Simulation summary

DFT (r2SCAN) predicts that the Ag_Cd defect in cubic CdS (space group F-43m) has a distance from the Ag atom to its nearest neighbour, S (charge 0) of 2.49 Å, a displacement of the Ag atom from the lattice site (charge 0) of 0.04 Å, a distance from the Ag atom to its nearest neighbour, S (charge -1) of 2.52 Å and a displacement of the Ag atom from the lattice site (charge -1) of 0.02 Å.